Calculated properties

At the DFT-PBEsol level, F randomly substituted for Rh in cubic rhodium (Fm3̄m) (concentration of 5.8 per 100 host sites) (remark: many defects may have changed form on relaxing) shows a calculated density of 12.1 g/cm3 and a relative volume difference from the pristine crystal with the same number of sites (uncertain by 0.5 percentage points or more) of -0.3 %.